Computed values

DFT (r2SCAN) predicts that BaSr2Tl3S3Cl3 [Cm, no. 8] (+2% biaxial strain in the (001) plane) has a softest optical mode frequency at q = 0 (negative if unstable) of 39.45 1/cm, an average electronic part of the relative permittivity of 4.113 and a directionally averaged long-wavelength refractive index of 2.028.
DFT (PBEsol) predicts that BaCaIrAgN [Imma, no. 74] (+1% biaxial strain in the (001) plane) has a density of states within about 0.2 eV of the Fermi energy of 0.405 states/eV per atom, an elastic strain energy of 2.726 meV/atom and an average in-plane stress (σ_xx + σ_yy)/2 (tensile > 0) of 1.994 GPa.
DFT (r2SCAN) gives LaMoNAs [P4/nmm, no. 129] (on the lattice of LaRuNAs) a density of states within about 0.2 eV of the Fermi energy of 0.569 states/eV per atom.
DFT (PBEsol) gives HfZrTa2Ge2 [I4mm, no. 107] a mean atomic volume of 18.0 Å³ per atom.
hybrid DFT (HSE06) predicts that Ba4Bi3SbO10 [P1, no. 1] has a m_e* of 0.80 m₀.
DFT (r2SCAN) predicts that LaPtSi [I41md] (-0.5% biaxial strain in the (001) plane) has a density of states within about 0.2 eV of the Fermi energy of 0.589 states/eV per atom, an elastic strain energy of 0.564 meV/atom and an average in-plane stress (σ_xx + σ_yy)/2 (tensile > 0) of -0.785 GPa.
DFT (PBEsol) gives 2H-YCuO2 (remark: without LO-TO splitting) a highest Γ-point phonon frequency of 730 1/cm.
DFT (PBEsol) predicts that LiSrSb [P-6m2, no. 187] (remark: doubtful) has a static k value of 19.7.
hybrid DFT (HSE06) predicts that Pt3Cd [Pm-3m, no. 221] (+1.6% biaxial strain in the (001) plane) has a softest optical mode frequency at q = 0 (negative if unstable) of 103.8 1/cm.
HSE12 gives Lu3AgO6 [P-1] a calculated min. direct gap of 3.191 eV, a G_VRH of 77.61 GPa, an isotropic Young's modulus in the Voigt–Reuss–Hill (VRH) scheme of 201.1 GPa, a polycrystalline Poisson's ratio ν (Hill average) of 0.295, a speed of sound (longitudinal, polycrystalline) of 5.316 km/s and a polycrystalline shear wave velocity of 2.865 km/s.
HSE06+BSE predicts that AlInNb2O8 [P2, no. 3] has a lowest direct exciton binding energy of 0.751 eV, a first bright exciton energy E_X of 4.355 eV and a refractive index at λ = 589 nm from the Bethe–Salpeter equation of 2.297.
Experiment gives unstrained MnNi3 (Pm-3m) an ordered moment of 3.2 μB (for Mn, ordered alloy). DFT (LDA) gives L12 MnNi3 (-1% uniaxial strain along [110]) a density of states within about 0.2 eV of the Fermi energy of 1.057 states/eV per atom, an average band velocity magnitude at E_F of 2.566 10⁵ m/s, a spin polarisation near the Fermi level of 1.79 % and a highest spin moment of any atom of 3.376 μB.